Calculated properties

Formula; Symmetry; Case; Method; Remark; Result
chromium nitride Cr₃N₂; C2/m; -; DFT-PBEsol; -; density of states N(E) averaged over approximately E_F ± 0.4 eV 0.820 states/eV per atom
Ta₂Pd₉Au intermetallic; P4/mmm; -; rSCAN; -; density of states N(E) averaged over approximately E_F ± 0.4 eV 0.278 states/eV per atom
VFeIrRh intermetallic; I4̄m2; Vac(Ir)[0], periodic cell with 32 atoms; DFT-PBEsol; doubtful; "density of states N(E) averaged over approximately E_F ± 0.4 eV 0.960 states/eV per atom; total spin moment per cell 0.001 μ_B; highest spin magnetic moment among all atomic sites 2.423 μ_B"
MgPtIn4; I4/mcm; -; DFT-PBEsol; -; density of states N(E) averaged over approximately E_F ± 0.4 eV 0.382 states/eV per atom
MgYPt₂ intermetallic; Fm3̄m; V(Pt)[0], periodic cell with 32 atoms; DFT-HSE06; -; density of states N(E) averaged over approximately E_F ± 0.4 eV 0.367 states/eV per atom
Y3CuAl3; P-1; -; DFT (LDA); -; density of states N(E) averaged over approximately E_F ± 0.4 eV 0.915 states/eV per atom
V₅W₁₁ intermetallic; P4/mmm; Vac(W)[0] (site 4 of 4), periodic cell with 32 atoms; SOGGA; -; density of states N(E) averaged over approximately E_F ± 0.4 eV 0.683 states/eV per atom
TiHf₃S₄Se₄; P3̄m1; Br(S) (site 2 of 2), 1/12 substitution; rVV10; -; density of states N(E) averaged over approximately E_F ± 0.4 eV 0.284 states/eV per atom